Q: What does DFT (PBEsol) give for Pd12W (space group Im-3)?
A: The Poisson's ratio (Voigt–Reuss–Hill average) is 0.363, the polycrystalline longitudinal elastic wave velocity vl is 4.683 km s⁻¹, the speed of sound (shear waves, polycrystal) is 2.173 km s⁻¹ and the Debye temperature ΘD from the average sound velocity is 294.6 K.

Q: What does DFT (PBEsol) give for AlRhFeHf (space group F-43m)?
A: The Poisson's ratio (Voigt–Reuss–Hill average) is 0.271, the polycrystalline longitudinal elastic wave velocity vl is 5.697 km s⁻¹, the speed of sound (shear waves, polycrystal) is 3.193 km s⁻¹ and the Debye temperature ΘD from the average sound velocity is 437.5 K.

Task: estimate the DFT (r2SCAN) result for ordered Mo0.5W0.5Ni4 (space group P2/m).
Answer: Poisson's ratio (Voigt–Reuss–Hill average) 0.377, polycrystalline longitudinal elastic wave velocity vl 5.238 km s⁻¹, speed of sound (shear waves, polycrystal) 2.330 km s⁻¹ and Debye temperature ΘD from the average sound velocity 343.4 K

Task: estimate the HSEsol result for perovskite rubidium calcium hydride.
Answer: Poisson's ratio (Voigt–Reuss–Hill average) 0.189, polycrystalline longitudinal elastic wave velocity vl 4.782 km s⁻¹, speed of sound (shear waves, polycrystal) 2.962 km s⁻¹ and Debye temperature ΘD from the average sound velocity 371.3 K

Task: estimate the DFT (PBEsol) result for Al3Co2Fe7 (space group Immm).
Answer: Poisson's ratio (Voigt–Reuss–Hill average) 0.337, polycrystalline longitudinal elastic wave velocity vl 6.349 km s⁻¹, speed of sound (shear waves, polycrystal) 3.146 km s⁻¹ and Debye temperature ΘD from the average sound velocity 469.0 K

Task: estimate the DFT (PBEsol) result for PtNiCoCr (space group Pmmm) (remark: doubtful).
Answer: Poisson's ratio (Voigt–Reuss–Hill average) 0.252, polycrystalline longitudinal elastic wave velocity vl 5.661 km s⁻¹, speed of sound (shear waves, polycrystal) 3.260 km s⁻¹ and Debye temperature ΘD from the average sound velocity 471.7 K

Q: What does DFT (r2SCAN) give for Mo3Cu (space group Pm-3n)?
A: The Poisson's ratio (Voigt–Reuss–Hill average) is 0.320, the polycrystalline longitudinal elastic wave velocity vl is 6.249 km s⁻¹, the speed of sound (shear waves, polycrystal) is 3.215 km s⁻¹ and the Debye temperature ΘD from the average sound velocity is 438.1 K.

Task: estimate the DFT (LDA) result for MgSc3S (space group Pm-3m).
Answer: Poisson's ratio (Voigt–Reuss–Hill average) 0.233

Task: estimate the SG4 result for tungsten (W) (space group Im-3m).
Answer: Poisson's ratio (Voigt–Reuss–Hill average) 0.291, polycrystalline longitudinal elastic wave velocity vl 5.275 km s⁻¹, speed of sound (shear waves, polycrystal) 2.865 km s⁻¹ and Debye temperature ΘD from the average sound velocity 379.7 K
Measurements on W (Im-3m) find a Poisson's ratio of 0.28 (wire), a longitudinal speed of sound of 5180 m/s (298 K, annealed), a transverse speed of sound of 2887 m/s (293 K) and a Debye temperature of 383 K (A2).

Q: What does DFT (PBEsol) give for HgZnCd4S6 (space group Cm)?
A: The Poisson's ratio (Voigt–Reuss–Hill average) is 0.363, the polycrystalline longitudinal elastic wave velocity vl is 4.123 km s⁻¹, the speed of sound (shear waves, polycrystal) is 1.913 km s⁻¹ and the Debye temperature ΘD from the average sound velocity is 222.8 K.

Q: What does hybrid DFT (HSE06) give for Sn4Pt4Ba3 (space group I-43m)?
A: The Poisson's ratio (Voigt–Reuss–Hill average) is 0.432.

Task: estimate the DFT (PBEsol) result for MoLuRa2O6 (space group Fm-3m).
Answer: Poisson's ratio (Voigt–Reuss–Hill average) 0.257, polycrystalline longitudinal elastic wave velocity vl 5.406 km s⁻¹, speed of sound (shear waves, polycrystal) 3.092 km s⁻¹ and Debye temperature ΘD from the average sound velocity 419.0 K

Task: estimate the DFT (r2SCAN) result for L12 Ni3Ge.
Answer: Poisson's ratio (Voigt–Reuss–Hill average) 0.302, polycrystalline longitudinal elastic wave velocity vl 6.055 km s⁻¹, speed of sound (shear waves, polycrystal) 3.223 km s⁻¹ and Debye temperature ΘD from the average sound velocity 481.5 K

Task: estimate the MACE-MPA-0 (machine-learned potential) result for IrRhZnIn (space group P-43m).
Answer: Poisson's ratio (Voigt–Reuss–Hill average) 0.332, polycrystalline longitudinal elastic wave velocity vl 4.413 km s⁻¹, speed of sound (shear waves, polycrystal) 2.213 km s⁻¹ and Debye temperature ΘD from the average sound velocity 296.5 K

Q: What does DFT (LDA) give for Bi5Se8 (space group F-43m)?
A: The Poisson's ratio (Voigt–Reuss–Hill average) is 0.436, the polycrystalline longitudinal elastic wave velocity vl is 2.374 km s⁻¹, the speed of sound (shear waves, polycrystal) is 0.800 km s⁻¹ and the Debye temperature ΘD from the average sound velocity is 85.33 K.

Q: What does DFT (PBEsol) give for Sc6Al2N (space group Fm-3m)?
A: The Poisson's ratio (Voigt–Reuss–Hill average) is 0.215, the polycrystalline longitudinal elastic wave velocity vl is 6.969 km s⁻¹, the speed of sound (shear waves, polycrystal) is 4.199 km s⁻¹ and the Debye temperature ΘD from the average sound velocity is 519.6 K.

Q: What does DFT (PBEsol) give for ordered PuSb0.25P0.75 (space group Pm-3m)?
A: The Poisson's ratio (Voigt–Reuss–Hill average) is 0.252, the polycrystalline longitudinal elastic wave velocity vl is 3.763 km s⁻¹, the speed of sound (shear waves, polycrystal) is 2.167 km s⁻¹ and the Debye temperature ΘD from the average sound velocity is 249.3 K.

Q: What does DFT (r2SCAN) give for ordered Sr0.75Ca0.25O (space group Pm-3m)?
A: The Poisson's ratio (Voigt–Reuss–Hill average) is 0.233, the polycrystalline longitudinal elastic wave velocity vl is 6.301 km s⁻¹, the speed of sound (shear waves, polycrystal) is 3.719 km s⁻¹ and the Debye temperature ΘD from the average sound velocity is 481.9 K.

Q: What does DFT (PBEsol) give for ScZr3O (space group Pm-3m)?
A: The Poisson's ratio (Voigt–Reuss–Hill average) is 0.281, the polycrystalline longitudinal elastic wave velocity vl is 5.873 km s⁻¹, the speed of sound (shear waves, polycrystal) is 3.239 km s⁻¹ and the Debye temperature ΘD from the average sound velocity is 408.5 K.

Task: estimate the hybrid DFT (HSE06) result for A15 PtTi3.
Answer: Poisson's ratio (Voigt–Reuss–Hill average) 0.380, polycrystalline longitudinal elastic wave velocity vl 5.153 km s⁻¹, speed of sound (shear waves, polycrystal) 2.271 km s⁻¹ and Debye temperature ΘD from the average sound velocity 304.7 K

Q: What does DFT (r2SCAN) give for Au3AgPd2Cr2 (space group Fmmm)?
A: The Poisson's ratio (Voigt–Reuss–Hill average) is 0.352, the polycrystalline longitudinal elastic wave velocity vl is 3.950 km s⁻¹, the speed of sound (shear waves, polycrystal) is 1.890 km s⁻¹ and the Debye temperature ΘD from the average sound velocity is 250.2 K.

Q: What does SevenNet-0 (machine-learned potential) give for Ta3In (space group Pm-3n)?
A: The Poisson's ratio (Voigt–Reuss–Hill average) is 0.399, the polycrystalline longitudinal elastic wave velocity vl is 4.077 km s⁻¹, the speed of sound (shear waves, polycrystal) is 1.670 km s⁻¹ and the Debye temperature ΘD from the average sound velocity is 210.8 K.

Task: estimate the DFT (r2SCAN) result for B2 AlY.
Answer: Poisson's ratio (Voigt–Reuss–Hill average) 0.253

Q: What does DFT (PBEsol) give for Co2Mo4NbTi5 (space group I4/mmm)?
A: The Poisson's ratio (Voigt–Reuss–Hill average) is 0.377, the polycrystalline longitudinal elastic wave velocity vl is 5.742 km s⁻¹, the speed of sound (shear waves, polycrystal) is 2.549 km s⁻¹ and the Debye temperature ΘD from the average sound velocity is 350.1 K.